Formula & Space group & Case & Method & Remark & Result \\
\hline
BaSrZnSeO6 & F-43m & - & r2SCAN & doubtful & hole mass (harmonic mean over directions) 1.234 m_e \\
Ca1 O8 Sr1 U2 & P2/m & - & rMS-RPBEl & doubtful & hole mass (harmonic mean over directions) 3.292 m_e \\
Cd3 Mg2 Se4 Te1 & Cm & - & PBEsol & - & hole mass (harmonic mean over directions) 0.402 m_e \\
Hf2 S3 Se1 & Pm & ultrathin sheet, 3 layers & r2SCAN+D3(BJ) & doubtful: two programs disagree under rVV10 & hole mass (harmonic mean over directions) 0.244 m_e \\
Al1 Ge1 Te3 & P-31m & ultrathin sheet, 1 layer & r2SCAN+D3(BJ) & - & hole mass (harmonic mean over directions) 0.235 m_e \\
Mg3HgTeSe3 & R3m & - & PBEsol & - & hole mass (harmonic mean over directions) 0.302 m_e; shear modulus (Hill average) 13.85 GPa; Young's modulus (Hill average) 37.69 GPa; highest zone-centre vibration of the computed cell 286.1 cm⁻¹; energy of mixing from Mg3HgTe4 and Mg3HgSe4 in the P-43m structure 11.39 meV/atom; Poisson's ratio (Hill average) 0.360 \\
Fr4 Hf1 Te4 & I-42m & - & r2SCAN & - & hole mass (harmonic mean over directions) 1.544 m_e \\
Ag6 As1 P1 Se8 & Pm & - & SCAN & - & hole mass (harmonic mean over directions) 1.065 m_e \\
Ga5 P2 Sb3 & Imm2 & - & r2SCAN & - & hole mass (harmonic mean over directions) 0.113 m_e \\
Hf1 S4 Sn1 & C2/c & - & rVV10 & - & hole mass (harmonic mean over directions) 0.581 m_e; shear modulus (Hill average) 19.92 GPa; Young's modulus (Hill average) 50.42 GPa; Poisson's ratio (Hill average) 0.265 \\
Hf2 S4 Se2 Zr1 & Cm & ultrathin sheet, 1 layer & MGGAC & - & hole mass (harmonic mean over directions) 0.267 m_e \\
Cd2 Mg2 S3 Se1 & Cm & - & PBEsol & doubtful & hole mass (harmonic mean over directions) 0.524 m_e \\
C3 Sc4 & I-43d & - & r2SCAN+SOC & - & hole mass (harmonic mean over directions) 0.177 m_e \\
Ba2 H2 Te1 & I4/mmm & - & vdW-DF3-opt2 & doubtful & hole mass (harmonic mean over directions) 0.802 m_e \\
Al2 As2 In1 Sb1 & I-4m2 & - & TASK & - & hole mass (harmonic mean over directions) 0.227 m_e \\
Ba1 O3 Pd1 & P6_3mc & - & vdW-DF-cx & doubtful & hole mass (harmonic mean over directions) 3.242 m_e \\